r²SCAN ΔSCF run on InGaZnO4 (space group P2/m), Zn on Ga's site next to a vacancy of O, Ga and Zn ordered in rows, charge -1, on the O site with 2 Ga at 1.88 to 2.15 Å and 2 Zn at 1.97 Å, atom: O with 1 Ga at 1.86 Å and 3 Zn at 1.95 to 2.20 Å, 2.1 Å from the defect (remark: such values missed their lab check) finished: core-level O 1s binding-energy shift (relative to the same site in the perfect crystal) = -0.93 eV, core-level O 1s binding-energy shift (relative to the mean over O's sites in the perfect crystal) = -0.66 eV, initial-state part of the O 1s shift (relative to the same site in the perfect crystal) = -0.80 eV, final-state (screening) part of the O 1s shift (relative to the same site in the perfect crystal) = -0.13 eV
r²SCAN ΔSCF on r²SCAN+rVV10 geometries run on α-cristobalite SiO2(101) with 4.9 single silanols per nm², O atom (in a molecule with no bond to the surface; bonded to C; accepting 2 H bonds from O) of intact adsorbed hexafluoroacetylacetone (enol), coverage 0.61 per nm² (remark: not checked against measurements) finished: core-level O 1s binding-energy shift (relative to O bonded to C in gaseous Hhfac) = 0.01 eV, initial-state part of the O 1s shift (relative to O bonded to C in gaseous Hhfac) = 0.75 eV, final-state (screening) part of the O 1s shift (relative to O bonded to C in gaseous Hhfac) = -0.74 eV
LAK ΔSCF on r²SCAN geometries run on amorphous indium gallium zinc oxide with an atomic ratio of In:Ga:Zn = 2:1:2, O atom (neighbours Zn at 1.96 Å (which has 4 O), In at 2.15 Å (5 O), In at 2.16 Å (6 O), In at 2.25 Å (6 O)), defect-free, quenched sample 4 (remark: not checked against measurements; a learned potential made the glass) finished: core-level O 1s binding-energy shift (relative to its element's mean in the defect-free film) = -0.05 eV
r²SCAN ΔSCF on r²SCAN+rVV10 geometries run on amorphous HfO2 bearing 6.7 OH groups per square nanometer, O atom (in ClOS; bonded to S, and to Hf of the surface) of reacted SOCl2 (split into ClO2S (with O from the slab, on Hf) and Cl (on Hf)), coverage 0.84 per nm² (remark: not checked against measurements; one small patch, and a learned potential made the glass; other products may be lower) finished: core-level O 1s binding-energy shift (relative to O bonded to S in gaseous SOCl2) = -2.75 eV, initial-state part of the O 1s shift (relative to O bonded to S in gaseous SOCl2) = -1.44 eV, final-state (screening) part of the O 1s shift (relative to O bonded to S in gaseous SOCl2) = -1.31 eV
LAK ΔSCF on r²SCAN geometries run on amorphous indium gallium zinc oxide with an atomic ratio of In:Ga:Zn = 3:1:2, O atom (neighbours In at 2.09 Å (which has 6 O), Zn at 2.15 Å (5 O), In at 2.21 Å (6 O), In at 2.29 Å (6 O)), defect-free, quenched sample 7 (remark: not checked against measurements; a learned potential made the glass) finished: core-level O 1s binding-energy shift (relative to its element's mean in the defect-free film) = -0.47 eV